When cubic Ba2ZrSnO6 (barium zirconium tin oxide) in Fm-3m, no. 225 is calculated with rigid-ion Morse (force field) (remark: doubtful: the cell and its end members may not have kept one structure), the BaSnO3–BaZrO3 mixing energy (Pm-3m endmembers as reference) is -0.746 meV/atom.